DFT results

When the (111) surface plane of cubic Ti₆Al₂C (space group Fm3̄m, No. 225) is calculated with r2SCAN meta-GGA, the work function Φ is 4.43 eV.